Task: estimate the HSE06 ΔSCF on r2SCAN+rVV10 geometries result for a C atom (in C3H7Cl2Si; bonded to 3 H and C) of reacted Si(nPr)Cl3 (split into C3H7Cl2Si (on Hf and O) and Cl (on Hf)) on surface-hydroxylated m-HfO<sub>2</sub>(-111) (2.3 OH_t and 2.3 OH_br per nm²) (surface coverage 0.76 nm⁻²) (remark: its lab check passed, but had no case like this; other products may be lower).
Answer: core-level C 1s binding energy (from the vacuum level of the adsorbate-free surface, calibrated to one measured line) 289.50 eV

Task: estimate the PBEsol ΔSCF on r2SCAN+rVV10 geometries result for a C atom (in C6H17HfN2; bonded to 3 H and C; one of 2 alike) of the adsorbed product of the step O-Hf(NEtMe)3* + H2 → O-HfH(NEtMe)2* + HNEtMe (earlier: Hf(NEtMe)4 binds at O-H and loses NEtMe as HNEtMe) on silanol-terminated SiO<sub>2</sub> (α-cristobalite, (101) face) with 4.9 single ≡Si–OH sites per nm² (surface coverage 0.61 nm⁻²) (remark: its lab check passed, but had no case like this; the product may have lower forms).
Answer: core-level C 1s binding energy (from the vacuum level of the adsorbate-free surface, calibrated to one measured line) 289.75 eV